DFT results

Q: What does r2SCAN+rVV10 give for the (211) surface plane of HgLiAsS4 in I-4?
A: The γ_surf is 0.4 J/m^2.

Task: estimate the r2SCAN+rVV10 result for the (11-22) surface plane of hexagonal tantalum disilicide.
Answer: γ_surf 2.6 J/m^2

Q: What does DFT (r2SCAN) give for the (100) surface plane of cubic Laves phase Co2Lu?
A: The γ_surf is 1.9 J/m^2.

Q: What does r2SCAN+rVV10 give for the (001) surface plane of PdSiS3 in C2/m?
A: The γ_surf is 0.1 J/m^2.

Task: estimate the DFT (r2SCAN) result for the (100) surface of BaAgTiNbO6 in F-43m.
Answer: γ_surf 1.0 J/m^2

Q: What does DFT (r2SCAN) give for the (3-1-24) surface plane of Ni4Co3LiSi14 in R3 (nonmagnetic calculation)?
A: The γ_surf is 1.4 J/m^2.

Task: estimate the r2SCAN+rVV10 result for the (210) surface plane of half-Heusler SnCoTa in F-43m (nonmagnetic calculation).
Answer: γ_surf 2.9 J/m^2

Q: What does DFT (r2SCAN) give for the (01-15) surface plane of WAl4Sc2O12 in R-3?
A: The γ_surf is 1.6 J/m^2.

Task: estimate the DFT (r2SCAN) result for the (100) surface plane of Sn2GeO6 in P42/mnm.
Answer: γ_surf 1.3 J/m^2

Task: estimate the DFT (r2SCAN) result for the (101) surface plane of Pd2TiSrSb2 in I-42d.
Answer: γ_surf 0.8 J/m^2

Task: estimate the DFT (r2SCAN) result for the (001) surface plane of ZrTl2Se3 in P21/m.
Answer: γ_surf 0.1 J/m^2

Q: What does DFT (r2SCAN) give for the (10-10) surface plane of Ta2KRb3Cs2O8 in R3?
A: The γ_surf is 0.2 J/m^2.

Q: What does DFT (r2SCAN) give for the (114) surface plane of Fe5SiB2 in I4/mcm?
A: The γ_surf is 2.5 J/m^2.

Task: estimate the DFT (r2SCAN) result for the (100) surface of TiOsIrAl in F-43m.
Answer: γ_surf 3.3 J/m^2

Task: estimate the DFT (PBEsol) result for the (013) surface plane of NbZr3N2 in Amm2.
Answer: γ_surf 2.3 J/m^2

Q: What does DFT (r2SCAN) give for the (10-10) surface of Li6Pd5As in P-62m?
A: The γ_surf is 0.8 J/m^2.